First-principles data

At the HSEsol level, a ZnAu3(11-20) slab (P-6m2, No. 187) (film thickness 8.7 Å) (remark: doubtful: it includes the strain energy of another functional's geometry) shows a surface energy σ of 1.07 J/m^2.
At the AM05 level, a CuTiHf(110) slab (I4mm, No. 107) (film thickness 4.3 Å) (remark: doubtful: it includes the strain energy of another functional's geometry) shows a surface energy σ of 2.22 J/m^2.
According to PET-MAD-S 1.6 (machine-learned potential), a HgFr2F2Cl2(100) slab (I4/mmm, No. 139) (film thickness 7.4 Å) has a surface energy σ of 0.29 J/m^2.
According to r2SCAN meta-GGA, the (010) surface of Sn6SSe5 (C2/m) (18.9 Å film) has a surface energy σ of 0.27 J/m^2.